First-principles data

Zn<sub>2</sub>Ni<sub>2</sub>Ca (I4/mmm, tetragonal) was studied in DFT (r2SCAN), where its Ca 3d partial density of states at the Fermi level per eV per Ca atom equals 0.27, its Ni 3d partial density of states at the Fermi level per eV per Ni atom equals 0.32 and its Zn 3d partial density of states at the Fermi level per eV per Zn atom equals 0.009.